Within DFT-PBEsol, a v(Si)[0] center (next to 5 Si, 1 Ti and 4 V) in orthorhombic Si6TiV2 [C222] (36-atom host supercell) is found to have a DOS near E_F (about ±0.4 eV) of 0.462 states/eV per atom.
Within DFT-r2SCAN, the monoclinic CdInLiSe3(010) surface [Cm] (film thickness 4.2 Å) is found to have a theoretical energy band gap of 2.62 eV.
cubic FePd4Zr [F-43m] was studied in PET-OMat-S (machine-learned potential), where its arithmetic mean of the Voigt and Reuss shear moduli equals 50.69 GPa, its Hill-averaged Young's modulus equals 136.4 GPa, its elastic stiffness constant C11 equals 196.2 GPa, its elastic stiffness constant C12 equals 122.1 GPa, its elastic stiffness constant C44 equals 62.50 GPa and its highest phonon frequency at q = 0 for the cell used in the calculation equals 330.3 cm⁻¹.
Within DFT-r2SCAN, a V(As)[0] center in orthorhombic AsGa3InP3 [Amm2] (relative to the pure elements, supercell of 32 atoms) is found to have a defect formation energy of 3.82 eV.
the tetragonal AuFePt2(110) surface [P4/mmm] (film thickness 3.9 Å) was studied in r2SCAN+SOC, where its WF equals 5.27 eV.
the half-Heusler PtSbYb(110) surface (film thickness 6.9 Å) was studied in DFT-PBEsol, where its WF equals 3.77 eV.
Within DFT-HSE06, a (100) thin film of Ag4Mg2Sr (roughly 11 angstroms thick, using the ordered phase's crystallographic axes, outermost silver atoms replaced by zinc) is found to have a theoretical energy band gap of 0.00 eV.
Within TM, the rhombohedral Br3CaK(11-20) surface [R-3] (film thickness 7.6 Å) is found to have an E_vac − E_CBM of 2.31 eV.
Within DFT-r2SCAN, the Na3As-type Na3P(10-10) surface (film thickness 12.8 Å) is found to have a specific surface energy of 0.91 J/m².
the tetragonal Al4Ir2NiPt(110) surface [P4mm] (film thickness 4.2 Å) was studied in DFT-PBEsol, where its WF equals 4.99 eV.
Within DFT-r2SCAN, the tetragonal Ag2Cu7(110) surface [I4/mmm] (film thickness 3.9 Å) is found to have a WF of 4.66 eV.
trigonal Al2As3Ga [P3m1] was studied in HSE06@PBE, where its theoretical minimum direct band gap equals 1.908 eV.
The (100) surface of HgZn2SSe2 [I-4m2] (8.0 Å film) was studied in TASK, where its E_vac − E_CBM equals 3.64 eV.
Within DFT-r2SCAN, a neutral O vacancy (3-fold site) in LaCrP2O8 [P-3] (36-atom cell) is found to have a greatest distance moved by any host atom of 0.557 Å.
Within r2SCAN+SOC, tetragonal GaHf4Zn [P4/mcc] (remark: doubtful: it includes the strain energy of another functional's geometry) is found to have a formation enthalpy of -0.30 eV per atom.
Within r2SCAN+D3(BJ), cubic Al12Si [Im-3] is found to have a formation enthalpy of 0.13 eV per atom.
Within GAM, the (11-20) surface of Hf2ZrC2N [P-3m1] (9.8 Å film) is found to have a theoretical energy band gap of 0.00 eV.
Within DFT-r2SCAN, rhombohedral Co2Ga2V3 [R-3m] is found to have a DOS near E_F (about ±0.4 eV) of 0.630 states/eV per atom, a near-E_F spin polarization of 23.09 % and a maximum site-projected spin moment of 1.149 Bohr magnetons.
N substituting for O (site 4 of 4) in SrVSi2O7 [Cmcm] (1 in 28) was studied in DFT-HSE06 (remark: doubtful), where its theoretical largest gap near E_F equals 3.178 eV.
A V(Sr)[0] center (next to 6 Pt) in orthorhombic GaPt3Sr4 [Pmm2] (32-atom host supercell) was studied in r2SCAN+SOC, where its DOS near E_F (about ±0.4 eV) equals 0.443 states/eV per atom.
Within DFT-PBEsol, Cd4ZnTe5 [Cm] is found to have a lowest optical phonon frequency at Γ (imaginary shown as negative) of 32.70 cm⁻¹.
A neutral Au-on-K antisite (site 3 of 3) in RbK3Au2P2 [Pm] (32-atom cell, from the pure elements) was studied in DFT-HSE06 (remark: doubtful: it includes the strain energy of another functional's geometry), where its defect formation energy equals 1.18 eV.
Within DFT-PBEsol, Pb substituting for Y in orthorhombic LaYO3 [Pnma] (1 in 8) (remark: doubtful) is found to have a total magnetization of the cell of 0.407 Bohr magnetons and a maximum site-projected spin moment of 0.079 Bohr magnetons.
Within DFT-HSE06, a Zn(Al) center (site 2 of 2) in orthorhombic Al3Ga2N5 [Imm2] (1 out of 15) (remark: doubtful: it includes the strain energy of another functional's geometry) is found to have a substitution energy of 5.29 eV.
the cubic MoRhTaTi(110) surface [F-43m] (film thickness 8.8 Å) was studied in optB88-vdW (remark: doubtful: it includes the strain energy of another functional's geometry), where its specific surface energy equals 2.68 J/m².
Within MGGAC, the cubic Al12Ni(001) surface [Im-3] (film thickness 7.5 Å) is found to have a WF of 4.06 eV.
the monoclinic F6LiV(100) surface [C2/m] (film thickness 11.3 Å) was studied in DFT-HSE06, where its E_vac − E_CBM equals 6.69 eV.
Within MACE-MPA-0 (machine-learned potential), rhombohedral I2RbTl [R3m] is found to have an arithmetic mean of the Voigt and Reuss shear moduli of 5.24 GPa, a Hill-averaged Young's modulus of 13.66 GPa, an elastic stiffness constant C11 of 16.96 GPa, an elastic stiffness constant C12 of 8.25 GPa, an elastic stiffness constant C13 of 8.46 GPa and an elastic stiffness constant C33 of 19.71 GPa.
Within AM05, Fe7Co [Fm-3m] (remark: doubtful: it includes the strain energy of another functional's geometry) is found to have a formation enthalpy of 0.07 eV per atom.
Within PET-OMAD-S (machine-learned potential), a neutral Zr vacancy (next to 2 C and 4 N) in Hf6Zr2CN7 [Pmmm] (32-atom cell, from the pure elements) is found to have a defect formation energy of 4.06 eV.
the tetragonal Al4Mn(110) surface [I4/m] (film thickness 13.2 Å) was studied in TASK, where its magnetization M equals 0.63 μB per atom.
Within rev-vdW-DF2, a V(Se)[0] center (next to 3 Mo) in hexagonal Mo3S4Se4W [P-6m2] (relative to the pure elements, supercell of 36 atoms) is found to have a defect formation energy of 2.72 eV.